formula; system; functional; remark; result
free-standing (001) slab of tetragonal (P42/nmc) HfO2 with 6 cation layers; each surface loses 1 O per 25 Å² cell and gains 2 Cl per O lost, hkl referred to a 3.6 × 3.6 × 5.2 Å cell; r2SCAN+rVV10; "not checked against measurements; it may have no barrier to the lower form; only metastable"; "distance between cation planes 1 and 2, counting inward from the surface (average of top and bottom faces) 2.473 angstrom; distance between cation planes 2 and 3, counting inward from the surface (average of top and bottom faces) 2.590 angstrom; distance between cation planes 3 and 4, counting inward from the surface (average of top and bottom faces) 2.552 angstrom"
free-standing (100) slab of tetragonal (P42/nmc) Hf0.5Zr0.5O2 with 8 cation layers; 1 HCl adsorbed on each side of the slab per 37 Å² cell, Hf and Zr on alternating planes, indexed to a 3.6 × 3.6 × 5.2 Å bulk cell; r2SCAN+rVV10; not checked against measurements; "distance between cation planes 1 and 2, counting inward from the surface (average of top and bottom faces) 1.453 angstrom; distance between cation planes 2 and 3, counting inward from the surface (average of top and bottom faces) 2.038 angstrom; distance between cation planes 3 and 4, counting inward from the surface (average of top and bottom faces) 1.645 angstrom; distance between cation planes 4 and 5, counting inward from the surface (average of top and bottom faces) 1.927 angstrom"